First-principles data

According to r2SCAN, a Pb₃Ir gate on a-ZrO₂ (remark: a learned potential made the glass; this method failed a lab check: effective work function on HfO₂) has a Φ_m,eff of 4.13 eV. At the r2SCAN+rVV10 level, P-6m2 NbN(10-10) on Amm2 KNbO3(010), fit 3 (remark: this method failed a lab check: work of separation) shows a work of separation per unit area of 0.790 J m-2. At the r2SCAN+rVV10 with HSE06 band edges level, P-3c1 Mg4Ta2O9(0001) on P63/mmc MoSe2(0001) shows a valence-band offset (film minus the substrate) of -0.744 eV and a conduction-band offset (film minus the substrate) of 3.74 eV. According to r2SCAN+rVV10, Cmcm SrSn(010) on P63/mmc MoTe2(0001) has a shortest interfacial contact distance of 3.31 Å and an interface dipole of -2.01 eV. According to r2SCAN+rVV10 with HSE06 band edges, F-43m InSb(110) on F-43m YNiBi(110), fit 2 has a valence-band offset (film minus the substrate) of -0.337 eV and a conduction-band offset (film minus the substrate) of -0.468 eV. At the HSE06 + spin-orbit coupling level, AlAs0.75Sb0.25/In0.3125Al0.6875As on In0.3125Al0.6875As(110) shows a conduction-band offset (second layer minus the first layer) of 0.0935 eV, a valence-band offset (first layer minus the second layer) of 0.163 eV, a computed E_g(first layer) of 1.62 eV and a computed E_g(second layer) of 1.88 eV. At the HSE06 + spin-orbit coupling level, the Ga₀.₇₅In₀.₂₅As–Al₀.₈₇₅Ga₀.₁₂₅As₀.₇₅Sb₀.₂₅ heterointerface, pseudomorphic on GaAs(001) shows a conduction-band offset (second layer minus the first layer) of 0.335 eV, a valence-band offset (first layer minus the second layer) of 0.129 eV, a computed E_g(first layer) of 0.950 eV and a computed E_g(second layer) of 1.41 eV. According to r2SCAN+rVV10, the Mo(110)/rock salt-type TaN(110) interface has an interfacial distance of 1.99 Å. According to r2SCAN+rVV10, Fm-3m Co2FeGa(110) on I-42d ZnSiAs2(110) (remark: this method failed a lab check: work of separation) has a work of separation per unit area of 2.21 J m-2. At the r2SCAN level, AuMg on amorphous HfO2 (remark: a learned potential made the glass) shows a vacuum WF of the gate electrode with the dielectric removed of 3.53 eV and a work of separation with slabs frozen at the interface geometry of 2.04 J m-2. At the r2SCAN+rVV10 with HSE06 band edges level, Fd3̄m Ge(100) with a P4/nmm PrOI(001) overlayer (remark: 4f levels left out) shows a valence-band offset (film minus the substrate) of -2.05 eV and a conduction-band offset (film minus the substrate) of 1.60 eV. At the r2SCAN+rVV10 with HSE06 band edges level, F4̄3m VFeSb(100) with a Fm3̄m PbS(100) overlayer shows a valence-band offset (film minus the substrate) of 0.170 eV and a conduction-band offset (film minus the substrate) of -0.832 eV. According to r2SCAN with HSE06 band edges, PdSi on InGaAs2(110) (remark: this method failed a lab check: a barrier's change between two contacts on one III–V crystal; this method failed a lab check: a barrier's change between two nitrides or other such compounds on Si or Ge) has a φ_Bn of -0.0209 eV and a φ_Bp of 0.540 eV. According to r2SCAN+rVV10, stannite-type Cu₂CdGeTe₄(001) surface has a surface energy σ of 0.45 J m-2. According to r2SCAN+rVV10 with HSE06 band edges, Cm ScAl3N4(010) [wurtzite (11-20)] on F-43m ZnSe(110) has a valence-band offset (film minus the substrate) of -0.794 eV and a conduction-band offset (film minus the substrate) of 1.90 eV. According to HSE06 with r2SCAN's spin-orbit shift, a SnS/Sb₂Te₃ heterobilayer has a computed E_g(bottom layer) of 0.718 eV and a computed E_g(top layer) of 2.13 eV.